DFT results

Crystal & Case & Method & Remark & Length of lattice vector a [Å] & b-axis length [Å] & Lattice parameter c [Å] & Volume per f.u. [Å³] & Mean interoctahedral B–X–B bond angle [degrees] \\
\hline
perovskite-type SrTiO$_3$ in which barium replaces 4 of the strontium atoms in 8 formula units & one quasi-random cell, (001) film at +3% biaxial strain, space group Ama2, pseudocubic axes a ≤ b & r2SCAN+rVV10 & not checked against measurements; for one orientation of the dopants & 4.069 & 4.069 & 3.861 & 63.92 & 170.1 \\